{"compound": "Ga₇AlAs₈", "space_group": "F4̄3m, #216", "system": "substitutional Ba impurity at the Ga site, ordered alloy, 24g site, 4 As neighbours at a mean 2.46 Å", "method": "r2SCAN", "nearest-neighbor Ba-As distance (charge state +1) [Å]": 2.90, "Ba off-site displacement, q = +1 [Å]": 1.10, "nearest-neighbor Ba-As distance (charge state 0) [Å]": 2.93, "Ba off-site displacement, q = 0 [Å]": 0.95, "nearest-neighbor Ba-As distance (charge state -1) [Å]": 2.97, "Ba off-site displacement, q = -1 [Å]": 0.91}